Simulation summary

With r2SCAN+rVV10, we obtain for the reaction C4H11OSi* → CH3* + C3H8OSi* at a full inhibitor layer of methoxytrimethylsilane (bound by SiMe3(OMe) → SiC4H11O* + ½ H2; 2.7 per nm²) on bare tungsten(110) (1.48 nm² supercell) (remark: other bonds change too; some of the layer's molecules broke further as it was packed) a O-C distance at the transition state (a bond that the reaction breaks) of 1.95 Å, a lower bound on the transition state's imaginary frequency of 746 cm-1 and a zero-point correction to the activation barrier of -0.12 eV.

With r2SCAN+rVV10, we obtain for the reaction C2H5O* → C2H5* + O* at a full inhibitor layer of ethanol (bound by EtOH → C2H5O* + ½ H2; 5.7 per nm²) on bare ruthenium(0001) (1.57 nm² supercell) (remark: the reference surface relaxed to a lower form) a O-C distance at the transition state (a bond that the reaction breaks) of 1.95 Å and a lower bound on the transition state's imaginary frequency of 526 cm-1.